formula  system  method  remark  ¹⁷O quadrupolar coupling constant C_Q [MHz]  EFG asymmetry parameter η
amorphous In-Ga-Zn oxide (In:Ga:Zn = 3:1:1)  O atom (bonded to 1 In, 1 Ga and 1 Zn; 2.92 Å from the defect) at an O vacancy (charge 0; the missing O was bonded to 4 In; nearest metals In at 1.8 Å, In at 2.1 Å, In at 2.4 Å, In at 2.6 Å and In at 3.8 Å)  r2SCAN  such values missed their lab check; a learned potential made the glass  4.58  0.75